| Crystal | Symmetry | System | Method | Remark | Result |
|---|---|---|---|---|---|
| amorphous 3:1:2 indium-gallium-zinc oxide | - | O atom (of a hydroxyl; neighbours Zn at 2.08 Å (which has 5 O), In at 2.16 Å (6 O); H at 0.976 Å; 0.98 Å from the defect) at interstitial H (charge +1; as a hydroxyl; nearest metals In at 2.4 Å, In at 2.4 Å, Ga at 2.4 Å, Zn at 2.6 Å and Zn at 3.2 Å), 1 eV broadening, energy scale calibrated to ZnO's measured peak | r2SCAN with half a core hole | not checked against measurements; a learned potential made the glass | peak cross-section of the O K-edge absorption (1st of 2 peaks) 0.99 Mb; peak cross-section of the O K-edge absorption (2nd of 2 peaks) 1.09 Mb |
| fluorinated monoclinic HfO2(-111) with a surface F density of 18.3 × 10¹⁴ cm⁻² | - | Si atom (bonded to H and 3 N) of intact adsorbed SiH(NMe2)3, coverage 0.76 per nm² | r2SCAN ΔSCF on r2SCAN+rVV10 geometries | its lab check passed, but had no case like this; the surface is metastable, as it has a lower form; a bond of the surface opens | core-level Si 2p3/2 binding energy (from the vacuum level of the adsorbate-free surface, calibrated to one measured line) 109.17 eV |
| the gas-phase oxidative addition NiCl2 + SiHCl3 → NiH(SiCl3)Cl2 | - | - | ωB97M-V//ωB97X-D3(BJ) | this method missed its lab check on activation energies; the saddle lies below the product; part of the path wasn't followed, so the barrier may be higher; a far lower saddle may exist | transition-state enthalpy at 298 K (relative to the separated reactants, triplet path) 231.3 kJ/mol |
| the product complex of the gas-phase ligand exchange ReCl5 + Zn(C2H5)2 → Re(C2H5)Cl4 + Zn(C2H5)Cl | - | triplet | PBE0-D3(BJ)//ωB97X-D3(BJ) | not checked against measurements; strong spin-orbit coupling is left out | enthalpy at 298 K relative to the separated reactants -189.2 kJ/mol |
| (101) surface of α-cristobalite SiO2 with a single-silanol density of 4.9 per nm² | - | one impact of a neutral 50 eV Ar atom, incident along the normal, aimed at a point 0.1 Å from the highest Si atom, on a line that passes 0.87 Å from O at the top and 1.68 Å from H 0.1 Å above the top, slab at 0 K, depths below the host's highest atom, negative above it | r2SCAN molecular dynamics | one trajectory, not a mean | gain in potential energy (at 201.2 fs) 21.12 eV; gain in potential energy (at 281.8 fs) 16.93 eV |
| zero-bias MIM junction of FE Hf0.5Zr0.5O2(001) (Pca2_1) with Ag(111) on both sides | - | 8 cation planes thick, ordered alloy, fcc Ag strained to fit the film, abrupt single-domain model, polarization counted from cubic fluorite, polarized from bottom to top, with one O moved from the film's outermost layer into the electrode at the bottom interface, one per 79 Å², neutral cell, planes counted from the interface that the polarization points away from | r2SCAN+rVV10 | not checked against measurements | density of states at the Fermi level in cation plane 1 0.038 per eV per cation; density of states at the Fermi level in cation plane 2 0.0022 per eV per cation; density of states at the Fermi level in cation plane 3 0.00018 per eV per cation; density of states at the Fermi level in cation plane 4 1.7e-05 per eV per cation; density of states at the Fermi level in cation plane 5 4.8e-05 per eV per cation; density of states at the Fermi level in cation plane 6 0.00054 per eV per cation |
| gaseous BCl2(Me-amd) | - | name: dichloro(N,N'-dimethylacetamidinato)borane | G0W0@ωB97X-D3(BJ)//ωB97X-D3(BJ) | not checked against measurements | binding energy of occupied level 17 (counted from the highest, with levels of like energy grouped) 21.9 eV; binding energy of occupied level 18 (counted from the highest, with levels of like energy grouped) 23.9 eV; binding energy of occupied level 19 (counted from the highest, with levels of like energy grouped) 24.2 eV; binding energy of occupied level 20 (counted from the highest, with levels of like energy grouped) 24.8 eV; binding energy of occupied level 21 (counted from the highest, with levels of like energy grouped) 24.8 eV; binding energy of occupied level 22 (counted from the highest, with levels of like energy grouped) 27.5 eV |
| fifth transition state in the aqueous cleavage of the Si-N bond of Si(NH2)3-N(CH3)SiH3 (a cluster model of SiCN) by water | - | 3 further explicit waters, in pure water, associative path; at this point: Si-N breaks | ωB97M-V/SMD//B3LYP-D4 | - | Si-N Wiberg bond order (bond to the leaving group) 0.15; intrinsic atomic orbital charge on the central Si 1.75 e; intrinsic atomic orbital charge on the leaving N -0.82 e |
| combined attack of HF and H3O⁺ on a ScCl2(H2O)-NHSc(OH)2(H2O) cluster representing ScN with Sc–N bond rupture in aqueous medium | - | 3 further explicit waters, etchant at 1 mol/L, its parts already together, a path on which the metal first binds the new group | ωB97M-V/SMD//B3LYP-D4 | this method missed its lab check; a structure keeps a stray imaginary mode; rough, as its top isn't a saddle; the metal has fewer neighbors than in many solids, so may react far more easily than its film; the metal may hold too few waters; ωB97M-V's barriers on metals are below measured ones; forms with a further bridge, which can be much lower, were left out | gas-phase electronic part of the Gibbs energy barrier at 25 °C 92.4 kJ/mol; continuum solvation part of the Gibbs energy barrier at 25 °C -15.2 kJ/mol; zero-point part of the Gibbs energy barrier at 25 °C -6.5 kJ/mol; thermal enthalpy part of the Gibbs energy barrier at 25 °C 0.5 kJ/mol; entropic (-TΔS) part of the Gibbs energy barrier at 25 °C -1.7 kJ/mol |
| bare Ru(0001) | - | band of the antisymmetric C-H stretch of CH3 bonded to Pt (6 modes per cell) at the reacting site after the step Pt(MeCp)Me3 → C9H15Pt* + H* (Pt(MeCp)Me3 dissociates at a C-H bond of the ring's methyl), 1.0 nm² cell | PBEsol | such values missed their lab check in r2SCAN+rVV10; the product may have lower forms | harmonic wavenumber (intensity-weighted mean) 3050 cm-1 |
| β-Si3N4 | P63/m | C on Si's site next to Hf on Si's site, net spin 1 μB at charge -1 and 0 μB at charge -2 | HISS | it has rearranged away from the named sites; the carrier changes its orbital on the way; one vibration describes it poorly; such barriers missed their lab check, and real ones can be far lower | classical capture barrier from the configuration-coordinate curves (electron capture at charge -1) 0.06 eV; Marcus capture barrier (electron capture at charge -1) 0.03 eV; Marcus capture barrier (hole capture at charge -2) 0.36 eV |
| (111) surface of nickel carrying 1.2 I per nm² on the terrace | - | etch step *NiI + *I → NiI2(g) (the Ni is an adatom, and takes I from the terrace), 0.83 nm² cell | r2SCAN+rVV10 | - | Ni-I distance at the transition state (a bond that the reaction forms) 3.37 Å; Ni-I distance at the transition state (a bond that the reaction breaks, shortest of 3) 2.59 Å; Ni-I distance at the transition state (a bond that the reaction breaks, longest of 3) 2.64 Å; lower bound on the transition state's imaginary frequency 38 cm-1 |
| melt-quenched amorphous InGaZnO4 (quench rate 3 K/ps) | - | O atom (bonded to 3 In and 1 Zn; 3.48 Å from the defect) at an O vacancy with one H 2.3 Å away (charge -1; as H on metal; the missing O was bonded to 2 In and 1 Ga; the metals nearest to the vacant site are Ga at 1.4 Å, In at 1.8 Å, In at 2.2 Å, Ga at 3.3 Å and Zn at 3.5 Å) | r2SCAN | such values missed their lab check; a learned potential made the glass; metals trap two of the electrons, and in HSE06 such forms are almost never as stable as charge +1 | quadrupole coupling C_Q of ¹⁷O -2.35 MHz; field-gradient asymmetry η 0.73 |
| Ba-doped m-Hf0.5Zr0.5O2 (P21/c), 6.25 cat% Ba, with 3.12% compensating O vacancies | - | clamped to the polar phase's (001) plane at 0% biaxial strain, in its own lowest orientation, one quasi-random Hf15Zr15Ba2O62 cell | r2SCAN | not checked against measurements | energy relative to the polar Pca21 film -21.9 meV per formula unit |
| an NbOI2-type monolayer of TaOBr2 | - | in a form with no polar shift, on its own relaxed lattice | r2SCAN+rVV10 | not checked against measurements; it has no polar well | energy relative to the polar form 0.0 meV per 8-atom cell |
| Rh in place of one Ti atom 1.1 Å below the Si/Ti-terminated Ti5Si3(0001) surface | - | - | RPBE on rescaled rev-vdW-DF2 geometries | the same calculation in rev-vdW-DF2 missed its lab check on pure metals | substitution energy (Rh taken from solid Rh, Ti returned to solid Ti) -0.28 eV; segregation energy (from the like site 3.8 Å deep, negative if this site is favored) -0.06 eV |
| lone Cr adatom on an octahedrally coordinated (1T) SnS2 monolayer | - | - | HSE06+D3(BJ)//r2SCAN+rVV10 | the same calculation in r2SCAN+rVV10 missed its lab check on metal adatoms | adsorption energy from the free atom (negative if bound) -3.040 eV |
| van der Waals bilayer of MoSSe in AbA BcB registry with the Se sides of its two Se-Mo-S layers facing each other | - | at +4% biaxial strain, sites lettered from the bottom, anions in capitals | HSE06-D3(BJ) on r2SCAN+rVV10 geometries | not checked against measurements | electrostatic potential step (vacuum above minus below) -48.3 mV |
| reaction Mo((CH3)3CN)2(N(CH3)2)* → Mo((CH3)3CN)2* + N(CH3)2* on Si-terminated Mo5Si3(110) | - | - | rev-vdW-DF2 | this method missed its lab check | activation barrier from the adsorbed reactant 0.16 eV |
| single interstitial Li atom in a-GeSe | - | charge +1, mean over cells | PBEsol on r2SCAN geometries | not checked against measurements; a learned potential made the glass | barrier to migrate 10 Å from its lowest site 0.61 eV |
| an extra Co atom in amorphous Al2SiO5 | - | mean over cells' lowest sites | PBEsol on r2SCAN geometries | not checked against measurements; a learned potential made the glass | transition level above valence band (+2/+1) 1.94 eV; transition level above valence band (+1/0) 2.38 eV; transition level above valence band (0/-1) 3.54 eV |
| individual Ti atom on the (100) surface of Ir | - | - | transition-state theory on RPBE with r2SCAN+rVV10's prefactor | the same calculation in r2SCAN+rVV10 missed its lab check on barriers | rate per path of hopping in the easiest direction (25 °C) 0.00067 s⁻¹; rate per path of hopping in the easiest direction (100 °C) 0.96 s⁻¹; rate per path of hopping in the easiest direction (250 °C) 3800 s⁻¹; rate per path of hopping in the easiest direction (400 °C) 370000 s⁻¹ |
| amorphous 2:1:1 indium-gallium-zinc oxide | - | O atom (bonded to 3 In and 1 Zn; 3.25 Å from the defect) at an O vacancy (charge 0; the missing O was bonded to 3 In and 1 Zn; nearest metals Zn at 1.5 Å, In at 2.1 Å, In at 2.1 Å, In at 2.6 Å and In at 3.5 Å) | HSE06 on r2SCAN geometries | such values missed their lab check; a learned potential made the glass; it may ionize in a larger cell | quadrupole coupling C_Q of ¹⁷O 2.92 MHz |
| corundum (Al2O3) | - | Mg–Ge complex (Mg_Al–Ge_Al), charge -1, spin 1/2, about C3 symmetry, nucleus: Al with 6 O at 1.85 to 2.00 Å, 3.53 Å from the atom with the most spin, mean of 3 alike | r2SCAN on HSE06 geometries | this charge is never the stable one; the isotropic part lacks core polarization | isotropic ²⁷Al hyperfine coupling a 3.27 MHz; axial ²⁷Al hyperfine coupling b (A∥ = a + 2b) 0.68 MHz |